Computed values

Formula, Case, Method, Remark, Result
amorphous In-Ga-Zn oxide (In:Ga:Zn = 2:3:1), "O atom (bonded to 1 In and 2 Ga; 2.99 Å from the defect) at interstitial H (charge -1; as H on metal; nearest metals In at 1.9 Å, In at 1.9 Å, In at 2.8 Å, Ga at 3.0 Å and Ga at 3.1 Å)", HSE06 on r²SCAN geometries, such values missed their lab check; a learned potential made the glass; usually not the lowest form at this charge; includes a lasting rearrangement of the glass, quadrupole coupling C_Q of ¹⁷O 4.99 MHz
"Pd_5/c-TaN(100) (clean surface, distorted cubic substrate)", "most stable cluster geometry obtained, surface reaction not included", RPBE, "the same calculation in r2SCAN+rVV10 missed its lab check; rests on an intact structure that is metastable against reacting with the surface; a soft, vacancy-free slab, unlike the real crystal", binding energy per atom against isolated adatoms (positive if bound) 0.50 eV; energy to detach one atom as an isolated adatom 1.27 eV; binding energy per atom against free atoms (positive if bound) 2.90 eV; energy to split into adsorbed clusters of 3 and 2 atoms 1.41 eV
O_i point defect near the interface of a-HfO₂ on a-InGaZnO₄, "0.7 Å from interface 2 inside amorphous InGaZnO₄, coordinated by 1 Hf + 1 In + 1 O in the +1 charge state and by 2 Hf + 1 In in the -2 state", HISS, one site in one model; shallow levels aren't counted; the defect moves or rebonds away from this site, stable charge with the Fermi level at the VBM of amorphous InGaZnO4 1 e; stable charge with the Fermi level at the CBM of amorphous InGaZnO4 -2 e
diffusion of the interstitial N along the Σ3 (112)[1-10] symmetric tilt grain boundary in CsCl-type RuAl, -, GGA-PBEsol, not checked against measurements, "migration barrier (along [1-10]) 1.92 eV; migration barrier (along [11-1]) 2.57 eV; migration barrier in the easiest direction minus the bulk's 0.12 eV; migration barrier in the easiest direction minus the bulk's, plus the segregation energy -0.93 eV"
(0001)-oriented α-Al₂O₃ with a hydroxylated surface (15.3 bridging OH sites/nm²), "band of the C-H stretch of CH bonded to two C (5 modes per cell) at the reacting site after the step O-H* + SiPh(OMe)3 → O-SiPh(OMe)2* + MeOH, computational cell 1.4 nm² in area", rev-vdW-DF2, the product may have lower forms, mean length of the stretching bonds 1.095 Å
silicon-doped AlP (F-43m) with a dopant concentration of 3.8×10²⁰ atoms/cm³ (1.56% of the phosphorus replaced), "ordered doping, neutral -43m-symmetry centers, lattice parameters constrained to undoped r2SCAN values, excluding spin-orbit coupling", r²SCAN, "not checked against measurements; another form is close in energy, and other methods may prefer it; its carriers are neither clearly free nor bound", magnetic moment per dopant 0.97 μB; magnetic moment on Si 0.12 μB; magnetic moment on Si's neighbors 0.06 μB
the reaction H2* → 2 H* on Ni-terminated δ-Ni2Si(100) (axes b < a < c) precovered with 13.4 Si per nm², 1.05 nm² cell, r²SCAN+rVV10//rev-vdW-DF2, the same calculation in rev-vdW-DF2 missed its lab check on clean surfaces' barriers; it binds differently on the clean surface, "energy of the transition state less that on the clean surface, both relative to the gas 0.90 eV"
InP, "substitutional tungsten on the indium site (WIn), overall spin moment 2 μB when the defect charge is +1, 1 μB when it is 0", r²SCAN, such values missed their lab check, emission width at 0 K (hole capture at charge 0) 0.11 eV
neutral complex [Cu(C₅H₁₀NO₂S)(H₂O)₂] in water, "distorted tetrahedral, singlet, ligand bound by 1 amine N and 1 thioether S; ligand, in any protonation state: L-methioninate", ωB97M-V/SMD//B3LYP-D4 with no outer waters, -, HOMO energy -7.956 eV; LUMO energy (may be a diffuse state) 0.618 eV; continuum solvation energy -170.7 kJ/mol; dipole moment 19.48 D
"(0001)-oriented wurtzite-phase ZnO, surface-hydroxylated to 5.6 bridging OH groups/nm²", "O atom (bonded to C; accepting an H bond from O) of intact adsorbed acetylacetone (enol), coverage 0.92 × 10¹⁴ cm⁻²", r²SCAN ΔSCF on r²SCAN+rVV10 geometries, "the slab has an unscreened polarization field; at best metastable, as a reacted form is lower; a bond of the surface opens", final-state (screening) part of the O 1s shift (relative to the substrate's own line) 0.79 eV
"reaction in water in which HF, acting with HCl, cleaves the Si–O bond of a Si(OSiH₃)₃-OSiH₃ cluster used to model SiO₂", "associative reaction path, 1 M etchant as a preformed complex, 3 added explicit waters", r²SCAN-D4/SMD//B3LYP-D4, this method missed its lab check, "Gibbs energy of the reactant complex relative to the separated reactants (25 °C) 36.3 kJ/mol; Gibbs energy of the first transition state relative to the separated reactants (Si-F forms and 2 H transfers, 25 °C) 67.5 kJ/mol; Gibbs energy of the first intermediate relative to the separated reactants (adduct, 25 °C) 67.7 kJ/mol; Gibbs energy of the second intermediate relative to the separated reactants (adduct, 25 °C) 57.7 kJ/mol; Gibbs energy of the third transition state relative to the separated reactants (Si-O breaks, 25 °C) 59.4 kJ/mol; Gibbs energy of the product complex relative to the separated reactants (25 °C) 34.6 kJ/mol"
gaseous Zr(OMe)3(OSiMe3), name: trimethoxo(trimethylsiloxo)zirconium, PBE0-D3(BJ)//ωB97X-D3(BJ), not checked against measurements, vertical ionization energy 9.00 eV; adiabatic ionization energy 8.62 eV